DFT results

Calculations on CdSnZn2Te4 (cadmium tin zinc telluride) (space group I-4, tetragonal) with AM05 yield a formation enthalpy of -0.18 eV atom⁻¹.
With DFT (PBEsol), we obtain for Li2HCl (space group R-3m) (+2% biaxial strain in the (0001) plane) an a of 3.401 Å, a c lattice constant of 15.85 Å, a density of 1.579 g/cm3, an average nearest-neighbor distance of 2.324 Å, a shortest Li–neighbor distance in the first coordination shell of 2.277 Å and a longest Li bond length in the first coordination shell of 2.465 Å.
With Stillinger-Weber (force field), we obtain for zinc-blende ZnSe (space group F-43m, cubic) a compression modulus of 63 GPa. Measurements on it find a bulk modulus of 61.8 GPa.
With DFT (PBEsol), we obtain for AgCdCO3H (space group P-6m2) a cell volume per atom of 11.9 Å³ per atom.